hcp Co [P63/mmc], Al substituting for Co, 1 in 36
functional: PBEsol+DMFT
largest lasting moment of a d shell in the paramagnet: 0.710 μB
largest instantaneous moment of a d shell: 1.609 μB

Co₃Si [P6₃/mmc, #194], As substituting for Si, 1/6 substitution
functional: PBEsol+DMFT
largest lasting moment of a d shell in the paramagnet: 0.288 μB
largest instantaneous moment of a d shell: 1.441 μB

cadmium carbodiimide (CdCN₂) [R-3m, #166], Mn substituting for Cd, 6.25% Mn-doped
functional: PBEsol+DMFT
largest lasting moment of a d shell in the paramagnet: 4.800 μB
largest instantaneous moment of a d shell: 4.821 μB

PtFe₄Hf [F-43m, #216]
functional: PBEsol+DMFT
largest lasting moment of a d shell in the paramagnet: 1.589 μB
largest instantaneous moment of a d shell: 2.268 μB

Ru₄Cr₃V [Im-3m, #229]
functional: PBEsol+DMFT
largest lasting moment of a d shell in the paramagnet: 1.704 μB
largest instantaneous moment of a d shell: 2.585 μB
mass enhancement of the quasiparticles: 2.432

WNb₂Si₄Ge₂ [C2, #5]
functional: PBEsol+DMFT
largest lasting moment of a d shell in the paramagnet: 0.086 μB
largest instantaneous moment of a d shell: 1.713 μB
mass enhancement of the quasiparticles: 1.050

4H-zinc(II) sulfide, Rh substituting for Zn (site 2 of 2), 1/16 substitution
functional: PBEsol+DMFT
largest lasting moment of a d shell in the paramagnet: 2.261 μB
largest instantaneous moment of a d shell: 2.385 μB

Al₈IrAgCo₆ [Pm-3m, #221]
functional: PBEsol+DMFT
largest lasting moment of a d shell in the paramagnet: 0.276 μB
largest instantaneous moment of a d shell: 1.348 μB
mass enhancement of the quasiparticles: 1.525

HfMnAs₂ [P-3m1, #164], P substituting for As (next to 6 Hf), 25% P-doped
functional: PBEsol+DMFT
largest lasting moment of a d shell in the paramagnet: 3.046 μB
largest instantaneous moment of a d shell: 3.305 μB

NbNiP₂ [P6₃/mmc, #194]
functional: PBEsol+DMFT
largest lasting moment of a d shell in the paramagnet: 0.034 μB
largest instantaneous moment of a d shell: 1.711 μB

Cr₃Mo₅N₈ [Pmm2, #25], neutral Cr vacancy defect (site 2 of 2), periodic cell with 32 atoms
functional: PBEsol+DMFT
largest lasting moment of a d shell in the paramagnet: 1.024 μB
largest instantaneous moment of a d shell: 2.132 μB

NiCsC₂N₂Br [I4/mmm, #139], neutral antisite C on the N sublattice, periodic cell with 28 atoms
functional: PBEsol+DMFT
largest lasting moment of a d shell in the paramagnet: 1.770 μB
largest instantaneous moment of a d shell: 1.848 μB

Mg3La2Co2 [C2/m], (100) surface, 14.9 Å film
functional: PBEsol+DMFT
largest lasting moment of a d shell in the paramagnet: 0.368 μB
largest instantaneous moment of a d shell: 1.473 μB
mass enhancement of the quasiparticles: 1.384

Ni₂Pt₂CoMn [P2/m, #10]
functional: PBEsol+DMFT
largest lasting moment of a d shell in the paramagnet: 3.739 μB
largest instantaneous moment of a d shell: 3.866 μB

Ti3AlO [Cmcm], (110) surface, 5.8 Å film
functional: PBEsol+DMFT
largest lasting moment of a d shell in the paramagnet: 0.409 μB
largest instantaneous moment of a d shell: 1.663 μB
mass enhancement of the quasiparticles: 1.330

TiKO₆I [P312, #149]
functional: PBEsol+DMFT
largest lasting moment of a d shell in the paramagnet: 0.028 μB
largest instantaneous moment of a d shell: 1.146 μB